First-principles data

compound	space group	case	functional	remark	formation energy [eV]
In3AlN3As	P3m1	neutral N vacancy (site 3 of 3), 32-atom cell, from the pure elements	LDA	doubtful: it includes the strain energy of another functional's geometry	2.5
TiNb3C3	R3m	neutral Ti vacancy, 28-atom cell, from the pure elements	PBEsol	-	5.2
Nb2Co3Cu	R-3m	neutral Co-on-Nb antisite, 24-atom cell, from the pure elements	PBEsol	-	0.6
La4Y2O9	Cm	neutral La vacancy (site 1 of 4), 30-atom cell, from the pure elements	HSE06	-	13.3
KYRuH6	F-43m	neutral Y vacancy, 72-atom cell, from the pure elements	MACE-MPA-0 (machine-learned potential)	-	3.5
FeSeS	P21/c	neutral Fe vacancy, 24-atom cell, from the pure elements	HSE06	-	3.2
CaIn5O8	F-43m	neutral Ca vacancy, 56-atom cell, from the pure elements	SevenNet-0 (machine-learned potential)	-	4.9
Pd12AuIn3	P4/mmm	neutral Pd vacancy (site 3 of 5), 32-atom cell, from the pure elements	PET-OMat-S (machine-learned potential)	-	1.0
In4GaAs5	Cm	neutral In-on-As antisite (site 3 of 5), 30-atom cell, from the pure elements	MS1	doubtful: it includes the strain energy of another functional's geometry	2.2
Ca2Pt6Si3	P31m	neutral Ca vacancy, 33-atom cell, from the pure elements	r2SCAN+SOC	-	3.9
SrCa2In2Ge	Cmcm	neutral In vacancy, 36-atom cell, from the pure elements	optB88-vdW	doubtful: it includes the strain energy of another functional's geometry	1.4
BaCaHf2O6	Imm2	neutral O vacancy (site 2 of 3), 30-atom cell, from the pure elements	OFR2	doubtful: it includes the strain energy of another functional's geometry	6.8
In5NP4	Cm	neutral P vacancy (site 3 of 4), 30-atom cell, from the pure elements	optPBE-vdW	doubtful: it includes the strain energy of another functional's geometry	1.7
Rh4Cu5	I4/mmm	neutral interstitial N atom, 27-atom cell, Rh-rich	HSE06	doubtful: it includes the strain energy of another functional's geometry	1.1
Ca2CuN2	I4/mmm	neutral Ca interstitial, 25-atom cell, from the pure elements	HSE06	doubtful: it includes the strain energy of another functional's geometry	0.8
La2Pd4As3P	P-4m2	neutral As-on-Pd antisite (site 2 of 3), 40-atom cell, from the pure elements	HSE06	doubtful: it includes the strain energy of another functional's geometry	2.0
Bi2Sb2S3	R-3m	neutral S-on-Sb antisite, 28-atom cell, from the pure elements	HSE06+D3(BJ)	doubtful: it includes the strain energy of another functional's geometry	0.2
FrCuCl3	C2/c	neutral Cu vacancy, 30-atom cell, from the pure elements	LDA	doubtful: it includes the strain energy of another functional's geometry	2.1
Ca2IrCuN	P4/mmm	neutral Cu interstitial, 30-atom cell, from the pure elements	BEEF-vdW	doubtful: it includes the strain energy of another functional's geometry	1.4
Sc5Co2As	Fmmm	neutral As-on-Co antisite, 32-atom cell, from the pure elements	MACE-MPA-0 (machine-learned potential)	-	-1.8
FeCoNi4S8	I-4m2	neutral Co-on-Ni antisite, 28-atom cell, from the pure elements	HSE06	doubtful: it includes the strain energy of another functional's geometry	-0.3
ScCo2In	P4/mmm	neutral Sc vacancy, 32-atom cell, from the pure elements	HSE06	doubtful: it includes the strain energy of another functional's geometry	4.4
Ru3CoNi2Al6	I4/mmm	neutral Co-on-Ru antisite (site 2 of 2), 24-atom cell, from the pure elements	HSE06	doubtful: it includes the strain energy of another functional's geometry	1.3
Hg2ZnSeTe2	P3m1	neutral Se-on-Hg antisite (next to 4 Te), 24-atom cell, from the pure elements	optB88-vdW	doubtful: it includes the strain energy of another functional's geometry	1.4
Mg5LaY2	I4/mmm	neutral interstitial B atom, 40-atom cell, from the pure elements	PBEsol	-	0.4
Ba2Sr3InGa5	P-6m2	neutral Ga vacancy (4-fold site), 33-atom cell, from the pure elements	r2SCAN	-	1.4
Ti4N3	Cmmm	neutral Ti interstitial, 28-atom cell, N-rich	HSE06	doubtful: it includes the strain energy of another functional's geometry	10.3
Pb7Se4Te3	Cm	neutral Te interstitial, 42-atom cell, from the pure elements	r2SCAN	-	2.1
Ba3ScZr2O9	P-3m1	neutral O vacancy (next to 1 Sc and 1 Zr), 30-atom cell, from the pure elements	r2SCAN	doubtful: it includes the strain energy of another functional's geometry	0.3
Cd4HgZnTe6	Cm	neutral Cd vacancy (site 4 of 4), 36-atom cell, from the pure elements	r2SCAN+rVV10	doubtful: it includes the strain energy of another functional's geometry	2.7
GaAl7P4As4	P1	neutral As-on-P antisite (site 3 of 4), 32-atom cell, from the pure elements	LDA	doubtful: it includes the strain energy of another functional's geometry	0.2
Ca2Pd3AgSb4	P-4m2	neutral Ca vacancy, 30-atom cell, from the pure elements	r2SCAN	-	3.4